Simulation summary

[r2SCAN+rVV10] non-crystalline SiO₂ with 4.1 surface OH groups per square nanometer, reaction O-[C3H9Si]* + MoCl5 → O-MoCl4* + [C3H9Si]Cl at a full inhibitor layer of (dimethylamino)trimethylsilane (bound by SiMe3(NMe2) + H* → SiC3H9* + C2H7N; 2.8 per nm²), less one molecule per cell,, surface cell area 1.45 nm² (remark: an unconfirmed saddle; one patch of a glass that a learned potential made; the slab has a lower form): Bader charge of the reacting O atom at the transition state = -1.47 e, Bader charge of the reacting Si atom at the transition state = 2.84 e, Bader charge of the reacting Mo atom at the transition state = 2.22 e, Bader charge of the reacting Cl atom at the transition state = -0.52 e
[r2SCAN+rVV10] non-crystalline HfO₂ with 6.7 surface OH groups per square nanometer, reaction Hf(NMe2)4 → HfC8H24N4(H)* (in which the surface's O-H bond parts, with what it took from the surface in brackets; Hf(NMe2)4 = tetrakis(dimethylamido)hafnium) at a full inhibitor layer of ethanol (bound by EtOH + OH* → C2H5O* + H2O; 5.9 per nm²), surface cell area 1.19 nm² (remark: one patch of a glass that a learned potential made): Bader charge of the reacting O atom at the transition state = -1.31 e, Bader charge of the reacting H atom at the transition state = 0.56 e, Bader charge of the reacting N atom at the transition state = -1.16 e
[r2SCAN+rVV10] amorphous TiO2 with 4.1 OH per nm², reaction Ru(cymene)(chd) → Ru(cymene)* + chd (Ru(cymene)(chd) = (1,3-cyclohexadiene)(p-cymene)ruthenium), 1.46 nm² cell (remark: one patch of a glass that a learned potential made; the saddle covers only part of the step): Bader charge of the reacting O atom at the transition state = -1.19 e, Bader charge of the reacting Ru atom at the transition state = 0.83 e
[r2SCAN+rVV10] non-crystalline Ta₂O₅ with 4.7 surface OH groups per square nanometer, reaction C4H12NOSi* + H2 → C4H13NOSi + H* at a full inhibitor layer of bis(dimethylamino)dimethylsilane (bound by SiMe2(NMe2)2 + H* → SiC4H12N* + C2H7N; 3.1 per nm²), surface cell area 1.27 nm² (remark: an unconfirmed saddle; one patch of a glass that a learned potential made; the slab has a lower form): Bader charge of the reacting O atom at the transition state = -1.45 e
[r2SCAN+rVV10] amorphous Al2O3 with 7.2 OH per nm², reaction O-H* + MoOCl4 → O-MoOCl3* + HCl at a full inhibitor layer of (dimethylamino)trimethylsilane (bound by SiMe3(NMe2) + H* → SiC3H9* + C2H7N; 2.7 per nm²), less one molecule per cell,, 1.11 nm² cell (remark: one patch of a glass that a learned potential made; the slab has a lower form): Bader charge of the reacting O atom at the transition state = -1.19 e, Bader charge of the reacting H atom at the transition state = 0.50 e, Bader charge of the reacting Mo atom at the transition state = 2.51 e, Bader charge of the reacting Cl atom at the transition state = -0.55 e
[r2SCAN+rVV10] clean Mo(110) surface, reaction [O]* + MoCl5 → Cl* + [O]MoCl4 at a full inhibitor layer of butanoic acid (bound by nPrCOOH → C4H7O* + O* + ½ H2; 3.9 per nm²), surface cell area 1.54 nm²: Bader charge of the reacting O atom at the transition state = -1.17 e, Bader charge of the reacting Cl atom at the transition state = -0.60 e
[r2SCAN+rVV10] β-Si₃N₄(0001) surface terminated with 6.0 OH nm⁻² and 6.0 NH nm⁻², reaction O-H* + HfCl4 → O-HfCl3* + HCl at a full inhibitor layer of bis(dimethylamino)dimethylsilane (bound by SiMe2(NMe2)2 + H* → SiC4H12N* + C2H7N; 2.0 per nm²), surface cell area 1.50 nm² (remark: the slab has a lower form): Bader charge of the reacting O atom at the transition state = -1.52 e, Bader charge of the reacting H atom at the transition state = 0.43 e, Bader charge of the reacting Hf atom at the transition state = 2.54 e, Bader charge of the reacting Cl atom at the transition state = -0.41 e
[r2SCAN+rVV10] clean Ru(0001) surface, reaction RuO4 → RuO3* + O* at a full inhibitor layer of ethanethiol (bound by EtSH → C2H5S* + ½ H2; 6.3 per nm²), surface cell area 1.57 nm² (remark: the inhibitors move aside, over an unknown barrier): Bader charge of the reacting O atom at the transition state = -0.94 e